Calculated properties

We ran r²SCAN on monoclinic SrSbO₂F (P2₁/m) (300 K) and found that its median speed (heat carriers along the worst direction) is 1.3 km/s and its median lifetime (heat carriers along the worst direction) is 13 ps. When AgSiF5 (C2/c) (at 300 K) is calculated with r²SCAN, the median speed (heat carriers along the best direction) is 2.5 km/s and the median lifetime (heat carriers along the best direction) is 0.48 ps. When orthorhombic uranyl chloride (UO₂Cl₂) (Pnma) (300 K) is calculated with r²SCAN, the median speed (heat carriers along the worst direction) is 1.3 km/s and the median lifetime (heat carriers along the worst direction) is 7.9 ps. When Cs2Pd3S4 (Fmmm) (at 300 K) is calculated with r2SCAN+rVV10, the median speed (heat carriers along the worst direction) is 0.93 km/s and the median lifetime (heat carriers along the worst direction) is 19 ps.